Calculated properties

Formula & Symmetry & System & Functional & Remark & Result \\
\hline
a-InGaO (In:Ga = 1:1) & - & O atom (bonded to 3 Ga; 2.82 Å from the defect) at an O vacancy holding two H (charge 0; as two H on metals; the missing O was bonded to 2 In and 1 Ga; nearest metals Ga at 1.9 Å, In at 2.1 Å, In at 2.2 Å, Ga at 3.6 Å and In at 3.7 Å) & HSE06 on r2SCAN geometries & such values missed their lab check; a learned potential made the glass & ¹⁷O QCC (C_Q) 6.57 MHz \\
F atom transfer from adsorbed SiF₂I to the Si-terminated CoSi₂(111) surface, leaving SiFI* & - & - & r2SCAN+rVV10//rev-vdW-DF2 & not checked against measurements & reaction energy with each species adsorbed separately 0.31 eV \\
a-HfO₂ (6.7 OH/nm²) & - & reaction [C4H9S]* + MoO2Cl2 → Cl* + [C4H9S]MoO2Cl at a full inhibitor layer of butanethiol (bound by BuSH + OH* → C4H9S* + H2O; 3.3 per nm²), 1.19 nm² surface unit cell, gas-phase pressure of 10 Pa & transition-state theory on HSE06-D3(BJ)//r2SCAN+rVV10 & not checked against measurements; from a constrained structure, not a true saddle; in the adsorbed product the ligand only bridges to the surface; one patch of a glass that a learned potential made; the constraint may raise the top; the products lie above the transition state; the separated products may be too high; with estimated vibrations & log10(net TOF / s⁻¹) at 250 °C, without competing reactions 4.2; log10(net TOF / s⁻¹) at 400 °C, without competing reactions 3.9; log10(net TOF / s⁻¹) at 550 °C, without competing reactions 3.4 \\
Pt5Se4 & P21/c & r2SCAN structure, axes b < a < c & LAK + Boltzmann transport with a constant mean free path & the same calculation in r2SCAN missed its lab check & directionally averaged low-field Hall coefficient R0 at T = 295 K 2.23 ×10⁻¹⁰ m³/C \\